First-principles data

Task: estimate the DFT (LDA) result for body-centered tetragonal OZn(100) surface (11.2 Å thick film) (remark: doubtful: it includes the strain energy of another functional's geometry).
Answer: surface energy 0.85 J/m²

Task: estimate the DFT-r2SCAN result for N substituting for O (2-fold site) in PbCaTa2O6 (I-42m) (8.33% N).
Answer: density of states within about 0.4 eV of the Fermi level 0.299 states/eV per atom

Experimentally, NbN (phase not stated) has a work function of 3.92 eV.
Q: What does DFT-PBEsol give for the (10-10) surface of δ′-NbN (P63/mmc) (10.3 Å film)?
A: The work function is 3.79 eV.

Q: What does DFT-PBE give for thortveitite-type O₇Si₂Y₂(110) surface (10.7 Å thick film)?
A: The electron affinity is 1.98 eV.

Q: What does DFT (LDA) give for an ultrathin sheet of CuSnO₂ (copper tin oxide) (P4mm, No. 99) (number of layers: 3)?
A: The calculated band gap is 0.00 eV.

Measurements on bulk MgBi2O6 (trirutile, P42/mnm) find a band gap of 1.61 eV.
Task: estimate the DFT-r2SCAN result for the (100) surface of MgBi2O6 (P42/mnm) (4.9 Å film).
Answer: calculated band gap 1.15 eV

Q: What does optB86b-vdW give for intermetallic Fe₃Ni (Cmmm, No. 65)?
A: The density of states within about 0.2 eV of the Fermi level is 1.130 states/eV per atom, the mean Fermi velocity is 2.823 10⁵ m/s, the spin polarisation near the Fermi level is -6.74 % and the largest spin moment on one atom is 2.379 μB.

Task: estimate the EAM (force field) result for TaW2Mo (C2/c).
Answer: volume 16.3 Å³ per atom